Crystal; Symmetry; Case; Method; Remark; Ionization potential [eV]
AgGaP2Se6; P-31c; sheet, 1 layer; optPBE-vdW; -; 5.68
SrScCuSSe2; Cmcm; (110) surface, 3.7 Å film; HSE06; -; 5.34
Ba2NiF6; -; (0001) film, about 9 Å thick (on the ordered crystal's own axes); HISS; -; 7.39
ordered PtS₀.₇₅Se₁.₂₅; -; two-dimensional structure; r²SCAN+rVV10; doubtful; 5.90
SnBiSbTe₄; #10; two-dimensional structure, 1-layer-thick film; rev-vdW-DF2; -; 5.14
Cs₃ClBr₂; #164; (10-10) slab, d_slab = 4.3 Å; HSE06; -; 5.72
LaTaO4; Cmc21; (110) surface, 7.6 Å film; PBEsol; -; 5.82
La₂NiTiO₆; #14; (010) slab, d_slab = 11.1 Å; r2SCAN; -; 5.40
Ti2Te3; C2/m; (010) surface, 3.7 Å film; HSE06; -; 5.50
Bi₂S₂Se; #71; (010) slab, d_slab = 8.3 Å; N12-SX; -; 5.55
BiSF; #62; two-dimensional structure, 2-layer stack; r²SCAN+D3(BJ); -; 6.29
Hf4ZrSe10; C2/m; sheet, 1 layer; r²SCAN+D3(BJ); -; 5.91